With r2SCAN, we obtain for a substitutional Sb atom paired with a Cl interstitial in Si (charge state 0) (remark: such values missed their lab check; one k-point can split like atoms by about 0.3 eV; the frozen core may make Si's shifts 10 to 20% too large) an initial-state Si 2p core-level binding energy shift relative to the pristine crystal for an atom 4.6 Å from the defect center (higher value of 2 inequivalent site types at that distance) of 0.13 eV, a Si 2p binding energy shift relative to defect-free bulk in the initial-state approximation (single atom 5.9 Å from the defect centre) of -0.19 eV, a Si 2p binding energy shift relative to defect-free bulk in the initial-state approximation (single atom 6.0 Å from the defect centre) of -0.21 eV, a Si 2p binding energy shift relative to defect-free bulk in the initial-state approximation (single atom 6.1 Å from the defect centre) of -0.22 eV and a Si 2p binding energy shift relative to defect-free bulk in the initial-state approximation (single atom 6.2 Å from the defect centre) of -0.15 eV.